Computed values

monoclinic Pr2Ru2Al2C (#12)
functional: HSE03
net moment: 0.6 μB/atom

L21 MnPd2In, +1% biaxial strain parallel to (001)
functional: SCAN+rVV10
net moment: 1.1 μB/atom

monoclinic CaCoF5 (#12)
functional: TASK
net moment: 0.0 μB/atom

orthorhombic VFeCoNi (#47), with the lattice vectors of VFeCoAg
functional: r²SCAN
remark: doubtful: it relaxed to a cell whose proportions differ from the given one's by over 8%
net moment: 0.5 μB/atom

hexagonal MnNiGe (#194), 90° spin spiral
functional: WC
net moment: 0.0 μB/atom

tetragonal Pt4Ni4Ga (#139)
functional: GGA-PBEsol
net moment: 0.1 μB/atom

monoclinic FeSO4 (#15)
functional: HSE
net moment: 0.7 μB/atom

tetragonal RhNi6Au (#123)
functional: r²SCAN
net moment: 0.7 μB/atom